Co4PtNi (Pmm2) | HSE12 (remark: doubtful: the cell isn't fully relaxed) | density of states within about 0.2 eV of the Fermi level 0.255 states/eV per atom | spin polarisation near the Fermi level -16.95 % | largest spin moment on one atom 2.424 μB
LiVRuSi (F-43m) | PET-OMat-S (machine-learned potential) | formation energy -0.49 eV/atom
LaCeCu2Si2 (P-3m1) | optB86b-vdW+U | volume 20.3 Å³/atom
CsSnBr3 (P4/mbm), +1.5% biaxial strain in the (001) plane | MGGAC | theoretical smallest direct gap 1.175 eV
Sn3WN6 (Cmc21) | DFT (r2SCAN) (remark: doubtful) | hole mass (harmonic mean over directions) 0.896 m_e
TaW7 (P4/mmm), ε_biax = -1% in the (100) plane | LAK | density of states within about 0.2 eV of the Fermi level 0.292 states/eV per atom
La2Ni4Sb2CN (C2/m), +0.75% axial strain in the [010] direction | hybrid DFT (HSE06) | theoretical band gap 0.00 eV
RuZrTaN2 (R3m) | PET-OMat-S (machine-learned potential) | lowest optical phonon at the zone centre (negative if imaginary) 88.94 cm⁻¹